{"formula": "La2Y4Sn3O2", "sg": "I4/mmm, tetragonal", "case": "V_O×, 33-atom host supercell", "xc": "PBEsol", "remark": "doubtful: the average over energy may be far from the value at the Fermi level itself, and can even change the other way", "DOS within ~0.4 eV of EF [states/eV per atom]": 0.636}
{"formula": "MgPt4PdSb", "sg": "P4/mmm", "case": "neutral Sb-on-Pd antisite, 28-atom cell", "xc": "r2SCAN", "DOS within ~0.4 eV of EF [states/eV per atom]": 0.309}